| compound | case | functional | remark | result |
|---|---|---|---|---|
| bare Ti(0001) | reaction MoCl5 → MoCl4* + Cl* (dissociative adsorption), 1.19 nm² cell | r²SCAN+rVV10 | r2SCAN+rVV10's magnetism here may be an artefact | d(Mo–Cl) at the TS (bond cleaved) 2.57 Å; lower bound on the imaginary frequency of the transition state 59 cm-1 |
| unpassivated Cu(111) surface | reaction MoCl4* → MoCl3* + Cl* (further dissociation; following MoCl5 → MoCl4* + Cl*; the grafted Mo is bonded to three Cu of the surface), 0.88 nm² supercell | r²SCAN+rVV10 | the saddle may be that of another motion | d(Mo–Cl) at the TS (bond cleaved) 4.01 Å; lower bound on the imaginary frequency of the transition state 22 cm-1 |
| Mo(110), with half a layer of O in threefold hollows (2×1) | etch step *Mo + *OH + HCl(g) → *Mo-Cl + H2O(g) (HCl turning OH into H2O; once the site has reacted with 1 HCl), 1.12 nm² supercell | r²SCAN+rVV10 | - | molybdenum-chlorine distance in the transition-state geometry, for the bond that forms 3.24 Å; oxygen-hydrogen distance in the transition-state geometry, for the bond that forms 1.86 Å; r(Cl-H) at the TS, bond broken 1.31 Å; length of the shortest of 3 scissile O-Mo bonds in the transition-state geometry 2.14 Å; O–Mo separation at the saddle point (longest of 3 bonds broken in the reaction) 2.53 Å; lower bound on the imaginary frequency of the transition state 73 cm-1 |